compound; space group; method; result
PtPd2Cu; Cmmm, No. 65; hybrid DFT (HSE06); theoretical energy gap 0.0 eV
Cd2SnGeBr8; P-1; rVV10; "Hill-averaged shear modulus GH 9.10 GPa; polycrystalline Young's modulus (Hill) 23.83 GPa; highest Γ-point phonon frequency of the simulation cell 166.0 cm⁻¹; mixing energy relative to CdGeBr4 and CdSnBr4 in the C2/m structure 2.793 meV per atom; Poisson's ratio νH in the Hill approximation 0.310"